DFT results

r2SCAN+U predicts that SrGe2VO7 (C2, #5) has a magnetization of 0.084 T.
r2SCAN gives Ta3V8Ir (R3m) a spectral reflectance R(λ) at 450 nm of 58 %, a spectral reflectance R(λ) at 550 nm of 62 %, a spectral reflectance R(λ) at 633 nm of 63 % and a spectral reflectance R(λ) at 650 nm of 62 %.
r2SCAN gives LiRuIn2 (Fm-3m) an imaginary part of the interband dielectric function at 3 eV of 5.4 and an imaginary part of the interband dielectric function at 5 eV of 12.
r2SCAN+rVV10 gives potassium hafnium selenide (K2HfSe3) (C2/m, #12) an effective mass of electrons of 1.30 m₀.